beta-silicon nitride, sodium interstitial, in the q = +1 charge state
functional: DFT (PBEsol)
interatomic separation r(Na-N) for the 6 N atoms closest to Na: 2.49 Å